{"formula": "diamond (carbon)", "case": "lithium on a lattice site (Li_{C}), charge -1, spin 1, about Cs symmetry, nucleus: C with 3 C at 1.47 to 1.50 Å and 1 Li at 1.71 Å, 2.84 Å from the atom with the most spin", "xc": "r2SCAN on HSE06 geometries", "remark": "in a test radical the isotropic part was over 25% off the all-electron value", "A_iso(¹³C) [MHz]": 30.9, "¹³C anisotropic hyperfine parameter b (A∥ = a + 2b) [MHz]": 14.9}
{"formula": "W₂C (tungsten semicarbide)", "sg": "#162", "case": "vacancy-assisted magnesium migration, on the W sublattice, in a pair with one W vacancy", "xc": "optB86b-vdW on r2SCAN geometries", "remark": "not checked against measurements; activation energies built on it missed their lab check", "E_m in the (001) plane [eV]": 3.09, "upper-bound activation energy for migration in three dimensions [eV]": 3.18, "energy of the highest solute–vacancy exchange transition state above the lowest-energy solute–vacancy pair [eV]": 1.43}
{"formula": "Nb_Pd in free-standing monolayer penta-PdSe₂", "xc": "r2SCAN+rVV10", "remark": "a lower bound, as the guest's own compounds aren't counted; not checked against measurements", "E^f(q = 0) at the Se-rich limit, Nb chemical potential set by bulk bcc Nb [eV]": -0.23, "E^f(q = 0) at the Pd-rich limit, Nb chemical potential set by bulk bcc Nb [eV]": 0.27}
{"formula": "gas-phase dissociation Hf(NMe2)3(NSi2H6)⁺ (rearranged) → Hf(NMe2)3 + NSi2H6⁺ (rearranged)", "xc": "ωB97M-V//ωB97X-D3(BJ)", "remark": "not checked against measurements", "dissociation energy (T = 0 K) [eV]": 3.77}
{"formula": "hexagonal La2O3", "sg": "P-3m1", "case": "Y on La's site next to interstitial O, charge -1, spin 1/2, about Cs symmetry, nucleus: O with 1 O at 2.09 Å, 1 Y at 2.17 Å and 2 La at 2.39 Å, part of the defect and with the most spin", "xc": "DFT-HSE06", "remark": "this charge is never the stable one", "p-projected spin magnetization within the atom's PAW sphere [electrons]": 0.456}
{"formula": "pristine AlN (101̄0) facet", "case": "N atom (in C5H16NSi2; bonded to H and 2 Si, and to Al of the surface) of reacted SiMe3(NHSiMe3) (split into C5H16NSi2 (on Al and N) and CH3 (on Al)), adsorbed at a surface density of 0.59 × 10¹⁴ per cm²", "xc": "PBEsol ΔSCF on r2SCAN+rVV10 geometries", "remark": "its lab check passed, but had no case like this; other products may be lower", "N 1s core-level binding energy (CLBE, from the surface's pre-adsorption vacuum level, aligned to one measured peak) [eV]": 404.01, "N 1s CLS relative to the substrate component [eV]": 2.65}
{"formula": "NbN", "sg": "P-6m2", "case": "dissolved Ir, rich limits set by the pure elements or spontaneous vacancies, ignoring other compounds", "xc": "optB86b-vdW on r2SCAN geometries", "remark": "not checked against measurements", "equilibrium interstitial diffusion activation energy Q in the Nb-rich limit, measured from its lowest-energy site [eV]": 8.42, "equilibrium interstitial diffusion activation energy Q in the N-rich limit, measured from its lowest-energy site [eV]": 11.09}
{"formula": "oxygen vacancy near the a-SiO₂/β-Ga₂O₃(2̄01) interface", "case": "6.1 Å into β-Ga₂O₃ from interface 1, site bonded to 4 Ga", "xc": "DFT-HSE06", "remark": "one site in one model; a metastable level; not converged with the cell's size; this method missed its lab check", "(+2/+1) CTL referenced to the VBM of β-Ga₂O₃ [eV]": 3.80, "transition level below conduction band of β-Ga2O3 (+2/+1) [eV]": 0.39, "trap energy E_T − E_V for the +2/+1 transition, with respect to the a-SiO₂ valence band [eV]": 4.62, "separation between the amorphous SiO₂ conduction-band edge and the +2/+1 trap level, E_C − E_t [eV]": 2.85}